Simulation summary

## reaction Ir(C2H4)2(Cp)* + O* → Ir(C2H4)2* + cyclo[CH(O)CHCHCHCH]* on Ir(211)
harmonic transition-state theory on optB88-vdW//rev-vdW-DF2 results
remark: the same calculation in rev-vdW-DF2 missed its lab check on barriers; only an estimate, as no saddle converged
lg(kf/s⁻¹) at 200 °C, site-normalised, unit coverages: 4.6
lg(kf/s⁻¹) at 300 °C, site-normalised, unit coverages: 6.6
lg(kf/s⁻¹) at 400 °C, site-normalised, unit coverages: 8.0
log10(k_rev/s⁻¹) at 300 °C, per site at unit coverages: -4.1